Simulation summary

transition-state theory on r²SCAN+rVV10 gives MoOCl4 adsorbed on a full inhibitor layer of 3-hexyne (bound by hexyne → C6H9* + ½ H2; 3.4 per nm²), less one molecule per cell, on bare W(110) (1.48 nm² cell, gas at 10 Pa) (remark: not checked against measurements; with estimated vibrations) a log10 of the equilibrium fractional coverage by the intact molecule at 400 °C, ignoring reactions of 0.0.

HSE06 (relaxed in HSE06) + transition-state theory with r²SCAN prefactors predicts that an O vacancy in amorphous In-Zn oxide (In:Zn = 5:1) (remark: a learned potential made the glass; not checked against measurements) has a sample-to-sample spread (σ) of the diffusion activation energy Ea, q = +2, over 100–400 °C of 0.18 eV.

ωB97X-D3(BJ) predicts that the gas-phase reaction Hf(CH3)2Cp2 + SiH(NH2)3 → HfH(CH3)Cp2 + Si(CH3)(NH2)3 (second reactant: a molecular model of a hydride on nitride; surface modeled: silicon nitride) has a reacting Hf-C bond length in reactant 1 of 2.25 Å, a Mayer's bond order for the reacting hafnium-carbon bond in the first-listed reactant of 1.07, a Hirshfeld partial charge on the Hf atom of the first reactant of 0.53 e, an internuclear distance of the reacting Si–H bond in the second reactant of 1.49 Å, a Mayer bond order in reactant 2 of the Si–H bond involved in the reaction of 0.95 and a q_Hirshfeld(Si) in reactant 2 of 0.42 e.

optB88-vdW//rev-vdW-DF2 predicts that the reaction Al(CH3)* → Al* + CH3* on Ru(10-15) (remark: the same calculation in rev-vdW-DF2 missed its lab check) has an activation energy from the adsorbed reactant of 0.20 eV.

scalar-relativistic LDA gives the Y–Ag pair (neutral atoms, isolated) (lowest electronic state found, classical scattering by the repulsive part of the potential, by centre-of-mass energy) (remark: not checked against measurements) a σMT(E = 100 eV) of 4.75 Å², a σMT(E = 300 eV) of 3.07 Å², a σMT(E = 1000 eV) of 1.77 Å² and a σMT(E = 3000 eV) of 0.939 Å².

HSE06 predicts that interstitial H near the a-Al2O3/a-SiO2 interface (4.9 Å into the amorphous Al2O3 from interface 2, bonded to 1 O at charge +1, bonded to 2 Al at charge -1, Fermi level at the VBM of amorphous Al2O3, against H2 molecules) (remark: one site in one model; not checked against measurements) has an E_form(q = +1) of -3.20 eV.

rev-vdW-DF2 predicts that Ni(Me-amd)2 adsorbed on Al/Ni-terminated NiAl(110) precovered with 21.9 Ni per nm² (1.64 nm² cell, Me-amd: N,N'-dimethylacetamidinate) (remark: the surface itself rearranges; the program warned about an electronic state) has a minimum bond length from adsorbed-species nitrogen to surface nickel of 1.89 Å, a minimum bond length from adsorbed-species carbon to surface nickel of 2.02 Å, a d_max(Ni-N) within the adsorbate of 1.95 Å, a d_max(C-N) within the adsorbate of 1.47 Å and a d(C–C) in the adsorbate of 1.49 Å.

HSE06 on r²SCAN geometries gives an O atom (bonded to 3 Ga; 3.03 Å from the defect) at interstitial H (charge -1; as a hydroxyl; nearest metals Ga at 2.4 Å, Zn at 2.5 Å, Zn at 2.5 Å, Zn at 2.9 Å and Ga at 3.1 Å) in low-density a-InGaZnO4 (ρ = 5.53 g/cm³) (remark: such values missed their lab check; a learned potential made the glass; it may ionize in a larger cell; metals trap two of the electrons, and in HSE06 such forms are almost never as stable as charge +1; includes a lasting rearrangement of the glass) a ¹⁷O quadrupole coupling C_Q (eQV_zz/h) of 5.77 MHz.